Compound & System & Theory & Remark & Result \\
\hline
InGaZnO$_4$ in a low-density amorphous state at 4.75 g/cm³ & In atom (bonded to 4 O; 3.19 Å from the defect) at an O vacancy (charge 0; the missing O was bonded to 1 In and 1 Ga; nearest metals In at 1.6 Å, Ga at 1.6 Å, In at 3.2 Å, Zn at 3.6 Å and Ga at 3.8 Å) & r2SCAN & such values missed their lab check, which had only other elements; a learned potential made the glass; the sign means little, as η is near 1 & QCC C_Q for In-115 -198 MHz; η (EFG) 0.94 \\
amorphous In-Ga oxide (In:Ga = 3:1) & In atom (bonded to 5 O and 1 H; to 6 O without the defect; 2.05 Å from the defect) at an O vacancy holding two H (charge +2; as one H on metal and a hydroxyl; the missing O was bonded to 2 In and 2 Ga; nearest metals Ga at 2.0 Å, In at 2.2 Å, Ga at 2.2 Å, In at 2.7 Å and Ga at 3.4 Å) & LAK on r²SCAN geometries & such values missed their lab check, which had only other elements; a learned potential made the glass & QCC C_Q for In-115 -199 MHz \\
amorphous oxide with a metal composition of In:Ga:Zn = 2:1:1 & In atom (bonded to 6 O at 2.09 to 2.26 Å), defect-free, quenched sample 3 & HSE06 on r²SCAN geometries & such values missed their lab check, which had only other elements; a learned potential made the glass & QCC C_Q for In-115 151 MHz \\
amorphous In-Ga-Zn oxide (In:Ga:Zn = 3:1:2) & In atom (bonded to 4 O at 2.06 to 2.13 Å), defect-free, quenched sample 2 & LAK on r²SCAN geometries & such values missed their lab check, which had only other elements; a learned potential made the glass & QCC C_Q for In-115 -207 MHz \\
amorphous oxide with a metal composition of In:Ga:Zn = 4:2:3 & In atom (bonded to 5 O at 2.04 to 2.23 Å), defect-free, quenched sample 2 & HSE06 on r²SCAN geometries & such values missed their lab check, which had only other elements; a learned potential made the glass & QCC C_Q for In-115 -170 MHz \\
amorphous oxide with a metal composition of In:Ga:Zn = 5:1:3 & In atom (bonded to 6 O; to 5 O without the defect; 2.69 Å from the defect) at interstitial H (charge +1; as a hydroxyl; nearest metals Zn at 2.3 Å, In at 2.6 Å, In at 2.7 Å, In at 2.8 Å and In at 2.9 Å) & LAK on r²SCAN geometries & such values missed their lab check, which had only other elements; a learned potential made the glass; the sign means little, as η is near 1 & QCC C_Q for In-115 221 MHz \\
amorphous In2O3 & In atom (bonded to 5 O; to 6 O without the defect; 2.99 Å from the defect) at interstitial H (charge -1; as a hydroxyl; nearest metals In at 2.6 Å, In at 2.7 Å, In at 2.8 Å, In at 2.9 Å and In at 3.0 Å) & LAK on r²SCAN geometries & such values missed their lab check, which had only other elements; a learned potential made the glass; metals trap two of the electrons, and in HSE06 such forms are almost never as stable as charge +1; includes a lasting rearrangement of the glass & QCC C_Q for In-115 183 MHz \\
amorphous oxide with a metal composition of In:Ga:Zn = 10:1:1 & In atom (bonded to 5 O; 2.67 Å from the defect) at interstitial H (charge -1; as H on metal; nearest metals In at 1.8 Å, In at 2.7 Å, In at 2.7 Å, In at 3.1 Å and In at 3.1 Å) & r2SCAN & such values missed their lab check, which had only other elements; a learned potential made the glass; usually not the lowest form at this charge & QCC C_Q for In-115 222 MHz; η (EFG) 0.68 \\